DFT results

According to DFT (PBEsol), a (100)-cut slab of IrSn₄ (about 13 Å thick, with Pb for the outermost Sn) has an average nearest-neighbour interatomic distance of 2.690 Å, a thickness excluding van der Waals radii of 12.01 Å and a distance from a substituted site to the nearest host atom in the film of 2.684 Å.

According to HSE06+D3(BJ), a Ru atom occupying a Nb lattice site in 1T-NbS₂ (1 in 9) has a substitutional energy of 1.35 eV.

At the rev-vdW-DF2 level, TaPtSe₂Te₂ [Pm] (remark: doubtful: the average over energy may be far from the value at the Fermi level itself, and can even change the other way) shows a DOS near EF (about ±0.2 eV) of 0.547 states/eV per atom.

At the hybrid DFT (HSE06) level, the Nb₄CrN₅(001) surface [I4/m] (8.6 Å film) shows a workfunction of 2.89 eV.

At the DFT (r2SCAN) level, TiRh₂Al₈ [Immm] shows a length of lattice vector a of 3.929 Å, a lattice parameter b of 7.479 Å and a lattice parameter c of 11.45 Å.

At the r2SCAN+SOC level, the Mg₃Y₃IrZn₂(10-10) surface [P-62m] (18.5 Å film) shows a workfunction of 3.02 eV.

At the DFT (r2SCAN) level, CuAl₅ [P4/mmm] shows a length of lattice vector a of 2.820 Å, a lattice parameter c of 11.33 Å, a D_calc of 3.655 g/cm^3, an average nearest-neighbour interatomic distance of 2.701 Å and a smallest interatomic separation of 2.589 Å.

At the DFT (PBEsol) level, CaBiO₂I [Cmcm] shows an atomic volume of 21.0 A^3/atom.

According to DFT (r2SCAN), a P atom occupying a Sb lattice site (4-fold site) in Ba₃Mg₂Cu₂Sb₄ [P-3m1] (1 in 16) has a length of lattice vector a of 4.658 Å, a lattice parameter c of 17.69 Å, an average distance from the dopant site to its 4 nearest neighbors of 2.659 Å and a lattice volume change on a per-atom basis of -1.330 %.

At the hybrid DFT (HSE06) level, the InAl₂As₃(100) surface [Pmn2₁] (8.2 Å film) shows an electron affinity (EA) of 3.85 eV.

At the SCAN+rVV10 level, Nb₁₈SeS₁₇ [R3m] shows a DOS near EF (about ±0.4 eV) of 0.585 states/eV per atom.

At the DFT (r2SCAN) level, SrZnO₂ [P3₁21] shows a ΔEf of -2.30 eV per atom.

According to hybrid DFT (HSE06), a B atom occupying a C lattice site in Zr₄CN₃ [P4/mmm] (1 in 4) has a substitutional energy of 0.85 eV.

According to PET-OMAD-S (machine-learned potential), a neutral As vacancy (site 3 of 6) in Ga3Al5P2As6 [R3m] (48-atom cell, from the pure elements) has an E_f of 2.98 eV.

At the SOGGA level, a (110) film of CuGeP2 (about 8 Å thick (on the ordered crystal's own axes), with Sb for the outermost P) shows a workfunction of 4.72 eV.

At the DFT (r2SCAN) level, a Si atom occupying a C lattice site in monoclinic Ag₂CO₃ (1 in 6) shows a length of lattice vector a of 3.172 Å, a lattice parameter b of 9.814 Å, a lattice parameter c of 4.905 Å, an average distance from the dopant site to its 3 nearest neighbors of 1.608 Å and a lattice volume change on a per-atom basis of 1.581 %.